Computed values

Compound & Case & Functional & Remark & Result \\
\hline
monoclinic ZrO2 & sulfur-for-oxygen substitution, ground-state structure at each charge state q & DD-r2SCAN & the supercell may bias an open shell's anisotropy; not checked against measurements & lowest eigenvalue of the elastic dipole tensor in charge state -1, with the Fermi level at the VBM (positive for lattice expansion) 0.0 eV; intermediate principal value of the elastic dipole tensor (positive = expansive) for charge state -1, Fermi level at the VBM 11.1 eV; largest eigenvalue of the defect force-dipole tensor at charge -1, with the Fermi level at the valence band edge (positive when the defect expands the lattice) 21.6 eV \\
Ir(111), with a quarter layer of O in fcc hollows (2×2) & I atom (in HfI3; bonded to Hf, and to Ir of the surface; one of 2 alike) of reacted HfI4 (split into HfI3 (on Ir and O) and I (on Ir)), coverage 0.98 per nm² & r2SCAN ΔSCF on r2SCAN+rVV10 geometries & not checked against measurements; other products may be lower & I 3d5/2 binding energy plus the adsorbate-free surface's work function minus the 3d5/2 binding energy of I bonded to Hf in gaseous HfI4 -1.57 eV; initial-state I 3d5/2 chemical shift referenced to Hf-bonded I in the free HfI4 molecule, after adding the surface's pre-adsorption work function 0.76 eV; core-hole screening part of the I 3d5/2 CLS relative to I bonded to Hf in an isolated HfI4 molecule, with the pre-adsorption surface work function added to the binding energy -2.33 eV \\
H interstitial defect in a low-density amorphous InGaZnO4 network (5.53 g cm⁻³) & simulation cell of 168 atoms, sample ID 1 & HSE06 + transition-state theory with r2SCAN prefactors & a learned potential made the glass; the activation energy is too high, to judge by measurements & activation energy of the defect diffusion coefficient, charge +1, 100–400 °C 1.15 eV; common logarithm of the pre-exponential diffusion constant D₀ in cm² s⁻¹, charge state +1, 100 to 400 °C -1.0 \\
ZrSi2-type HfSi2 & r2SCAN cell and atomic positions, with b > a > c & PBEsol + Boltzmann transport with a constant mean free path & not checked against measurements & transverse orbital magnetoresistance Δρ/ρ at Bλ = 100 T nm (averaged over three axes) 1.9 %; transverse orbital magnetoresistance Δρ/ρ at Bλ = 1000 T nm (averaged over three axes) 54 %; longitudinal orbital MR (three-axis average, field × mean free path = 100 T nm) 1.2 %; longitudinal orbital MR (three-axis average, field × mean free path = 1000 T nm) 28 % \\
the reaction AlH(CH3)Cl* → Al(CH3)Cl* + H* on Al/Sc-terminated Al3Sc(111) & - & rev-vdW-DF2 & - & Al-H bond length in the transition state (breaking bond) 2.03 Å; abs(ν_imag) at the TS, rigid slab 42 cm-1; net Bader charge of the adsorbate at the transition state -1.05 e; zero-point vibrational energy correction to the forward reaction barrier -0.04 eV \\
an interstitial O2 molecule in amorphous In-Ga-Zn oxide (In:Ga:Zn = 4:1:1) & at a site beside a void where it rests at charge 0 as a triplet O2 molecule, with O bonded to no metal, and O bonded to no metal, Fermi level at the conduction band minimum, against O2 gas & r²SCAN & a learned potential made the glass; not checked against measurements, and a related check on crystals missed; without dispersion; one site in one model & defect formation energy E^f[X^q] for q = 0 0.82 eV; defect formation energy E^f[X^q] for q = -1 0.38 eV; defect formation energy E^f[X^q] for q = -2 -0.23 eV \\
Ru (0001), bare & reaction [C5H6O2]H* + Ru(EtCp)(NC4H4) → [C5H6O2]Ru(NC4H4)* + EtCpH (Ru(EtCp)(NC4H4) = (ethylcyclopentadienyl)(pyrrolyl)ruthenium) at a full inhibitor layer of acetylacetone (enol) (bound by Hacac → C5H7O2* + ½ H2; 2.5 per nm²), 1.57 nm² periodic slab model & rev-vdW-DF2//r2SCAN+rVV10 & not checked against measurements; from a constrained structure, not a true saddle & ETS relative to the separated reactants 3.07 eV; activation barrier from the adsorbed state 3.90 eV \\
transition state of the gas-phase protolysis WH2Cp2 + HI → WHCp2I + H2 & S = 0 pathway & ωB97X-D3(BJ) & - & H···H distance (forming bond) 0.78 Å; forming-bond H-H bond order (Mayer) 0.79 \\
unimolecular decomposition of S(O)H2(g) to S(O)H(g) and H(g) & - & ωB97M-V//ωB97X-D3(BJ) & not checked against measurements & bond strength (BDE, 0 K) 2.37 eV \\
Cd–Ir pair (neutral atoms, isolated) & Ir → Cd (at rest), vs. E_lab, classical scattering on the repulsive part of V(r), lowest state found & scalar-relativistic r2SCAN & not checked against measurements & nuclear stopping cross-section Sn(E) at E = 271 eV 690 eV Å²; nuclear stopping cross-section Sn(E) at E = 813 eV 1350 eV Å²; nuclear stopping cross-section Sn(E) at E = 2710 eV 2620 eV Å²; nuclear stopping cross-section Sn(E) at E = 8130 eV 4460 eV Å² \\
4-atom W cluster on the Ag(111) surface & unreacted with the surface & GGA-PBEsol & the same calculation in r2SCAN+rVV10 missed its lab check & energy of the heaped or upright form less the flat-lying form 0.27 eV \\
model native oxide of Cu: Cu2O(100), bridging OH coverage 5.6 per nm² & reaction C3H9OSi* + H2 → C3H10OSi + H* at a full inhibitor layer of (dimethylamino)trimethylsilane (bound by SiMe3(NMe2) + H* → SiC3H9* + C2H7N; 2.8 per nm²), 1.43 nm² periodic slab model & r2SCAN+rVV10 & - & partial charge of the reacting O atom at the transition state from Bader analysis -1.45 e \\
H2O* → OH* + H* on Co/Si-terminated CoSi2(110) & - & harmonic transition-state theory on RPBE//rev-vdW-DF2 & - & lg(k_fwd/s⁻¹) at 200 °C 5.5; lg(k_fwd/s⁻¹) at 300 °C 6.6; lg(k_fwd/s⁻¹) at 400 °C 7.3; base-10 logarithm of the per-site reverse rate constant in s⁻¹ at 300 °C and unit coverages 2.1; log10 of the reactive sticking coefficient at 300 °C -7.0 \\
polar Pca2₁ ZrO2 with cation-site fractions of 3.12% Sc and 3.12% Ta & stress-free, Zr30ScTaO64 SQS supercell, one configuration & GGA-PBEsol & not checked against measurements & unit-cell parameter a 5.251 Å; lattice parameter b 5.043 Å; c-axis lattice parameter 5.065 Å \\
Cl elimination from adsorbed cyclo[CH(SiCl)CHCHCHCH] to adsorbed cyclo[CH(Si)CHCHCHCH] plus adsorbed Cl on the Si-terminated Mo3Si(110) surface & - & harmonic transition-state theory on r2SCAN+rVV10//rev-vdW-DF2 & the same calculation in rev-vdW-DF2 missed its lab check on barriers & lg(k_fwd/s⁻¹) at 200 °C 6.4; lg(k_fwd/s⁻¹) at 300 °C 7.8; lg(k_fwd/s⁻¹) at 400 °C 8.8; base-10 logarithm of the per-site reverse rate constant in s⁻¹ at 300 °C and unit coverages 9.9 \\
SiOCH, modeled as methylated amorphous SiO2 with 2.8 Si-CH3 and 1.4 OH per nm² & reaction O-H* + Ru(dmpd)2 → O-Ru(dmpd)* + Hdmpd (Ru(dmpd)2 = bis(2,4-dimethylpentadienyl)ruthenium), 1.45 nm² periodic slab model & rev-vdW-DF2//r2SCAN+rVV10 & not checked against measurements; one patch of a glass that a learned potential made; the slab may have a lower form & adsorbed-product state energy with respect to the isolated reactants -0.49 eV; overall energy change of reaction from isolated reactants to isolated products 0.98 eV; desorption energy of the gaseous by-product 1.47 eV \\